Simulation summary

compound; space group; system; functional; remark; result
YAsSe; #62; (0 1 0) slab, 3.9 Å film; mTASK; -; electron affinity 4.31 eV
Ga₇AlP₂As₆; #160; Ge_Ga (site 6 of 7), 1 in 21; SevenNet-0+D3(BJ) (machine-learned potential); -; substitution energy 0.69 eV
HfTaSi; #127; -; DFT-PBEsol; -; elastic Debye temperature 402.1 K
CaMgLa₂; #123; -; HSE03+SOC; -; "density of states within about 0.2 eV of the Fermi level 0.772 states/eV per atom; mean Fermi velocity 2.802 10⁵ m/s"
LaIr₂SnSb; #67; -; TM; -; density of states within about 0.4 eV of the Fermi level 0.625 states/eV per atom
Ni2Al; Pnma; -; PET-OMat-S (machine-learned potential); -; "shear modulus (Hill average) 69.85 GPa; Young's modulus (Hill average) 184.7 GPa; Poisson's ratio (Hill average) 0.322; longitudinal speed of sound in a polycrystal 6.189 km/s; transverse speed of sound in a polycrystal 3.171 km/s; elastic Debye temperature 468.4 K"
T′-La2CuO4; I4/mmm; -; HSE12; -; density of states within about 0.4 eV of the Fermi level 0.087 states/eV per atom
Sr₂AgSn₅; #107; Ga_Sn (8-fold site), 1 in 20; DFT-HSE06; -; density of states within about 0.4 eV of the Fermi level 0.346 states/eV per atom
Sr2CoWO6; P21/c; neutral W-on-Co antisite, 40-atom cell, from the pure elements; DFT-HSE06; doubtful: it includes the strain energy of another functional's geometry; formation energy 2.30 eV
C54 TiGe2; Fddd; (010) surface, 10.7 Å film; DFT-r2SCAN; -; work function 4.68 eV
FePt₄Pd; #123; (1 1 0) slab, 7.7 Å film; DFT (LDA); -; magnetic moment 0.63 μB per atom
Ba₂LaNbO₆; #12; S_O (5-fold site), 1 in 24; DFT-PBEsol; -; "calculated widest gap near the Fermi level 2.847 eV; calculated gap between filled and empty levels 2.847 eV"
Co₂Si; #62; -; DFT-r2SCAN; -; "density of states within about 0.4 eV of the Fermi level 0.662 states/eV per atom; spin polarisation near the Fermi level -31.44 %; largest spin moment on one atom 1.075 μB"
Rb2TaCl6; Fm-3m; -; DFT-PBEsol; -; lowest optical phonon at the zone centre (negative if imaginary) 41.95 cm⁻¹
Pb5CdSe3Te3; P1; neutral Pb vacancy (next to 5 Se and 1 Te), 24-atom cell, from the pure elements; DFT (LDA); -; formation energy 1.88 eV
Y2BiO2; I4/mmm; Zr substituting for Bi, 1 in 5; DFT-PBEsol; -; substitution energy 2.95 eV
Cs₅CuSb₂; #166; (112̄0) slab, 6.3 Å film; DFT (LDA); -; electron affinity 0.44 eV
Ni₃Cu₂Al; #164; (0001) slab, 12.3 Å film; DFT-HSE06; -; calculated band gap 0.00 eV
Mg2La3In; P4/mmm; -; MS1; -; density of states within about 0.2 eV of the Fermi level 1.149 states/eV per atom
Cs₃IrH₆; #225; -; DFT-r2SCAN; -; electron effective mass 0.50 electron masses
TiS₃; #11; Au_Ti, 1 in 8; LDA+U; doubtful: the moment doesn't fit the electron count, so bands are partly filled on this k-mesh; "net spin moment of the cell 0.556 μB; largest spin moment on one atom 0.080 μB"
tetragonal FeSi₂; -; Ru_Fe, 1 in 8; DFT-r2SCAN; -; substitution energy -0.33 eV
KMnF4; P21/c; (010) surface, 11.5 Å film; DFT-r2SCAN; -; electron affinity 4.11 eV
HfRhPdSn; F-43m; (110) surface, 4.6 Å film; DFT (LDA); doubtful: it includes the strain energy of another functional's geometry; surface energy 1.63 J/m²